* interstitial C impurity at the asymmetric Σ75 grain boundary (3 -4 0)/(2 -11 10) of bcc W, misorientation angle 52.2°, site ranked 122 of 135 from the most stable by a learned potential, 0.66 solute atoms per nm²: RPBE (remark: not checked against measurements) segregation energy relative to the most stable bulk W site (negative = bound) -0.32 eV